Computed values

crystal & space group & system & theory & remark & result \\
\hline
trigonal Ti$_2$YLaO$_6$ & No. 164 & - & MACE-MPA-0 (machine-learned potential) & without LO-TO splitting & top optical phonon 607 cm⁻¹ \\
tetragonal Sc$_2$CdS$_4$ & No. 82 & - & DFT (PBE) & - & hole mass (harmonic mean over directions) 2.471 m_e \\
hexagonal InAuLa & No. 189 & - & MACE-MPA-0 (machine-learned potential) & - & shear modulus (Hill average) 28.07 GPa; Young's modulus (Hill average) 73.63 GPa; elastic constant C11 94.64 GPa; elastic constant C12 38.16 GPa; elastic constant C13 57.93 GPa; elastic constant C33 92.08 GPa \\
trigonal GaYN$_2$ & No. 156 & - & GW (G0W0@PBE) & - & computed smallest direct gap 1.799 eV \\
orthorhombic Pb$_2$SeTe & No. 74 & - & PET-MAD-S 1.6 (machine-learned potential) & - & energy relative to the R-3m order 13.84 meV/atom \\
W3Mo3Co7 & R3m & +1% uniaxial strain along [0001] & PET-OMat-S (machine-learned potential) & - & energy relative to the unstrained cell 1.536 meV/atom; uniaxial stress, positive in tension 3.800 GPa \\
cubic BiAgCs$_2$F$_6$ & No. 225 & - & DFT (PBEsol) & doubtful; without LO-TO splitting & top optical phonon 437 cm⁻¹ \\
tetragonal GaAl$_2$As$_3$ & No. 119 & ε$_{biax}$ = +2% in the (110) plane & DFT-LDA & without LO-TO splitting & top optical phonon 384 cm⁻¹ \\